First-principles data

Compound; Space group; Functional; Average Bader volume of Ba [Å3]; Average Bader volume of Zn [Å3]; Average Bader volume of Ge [Å3]
orthorhombic Zn5Ba2Ge; Cmcm, no. 63; DFT (r2SCAN); 26.5; 20.8; 31.3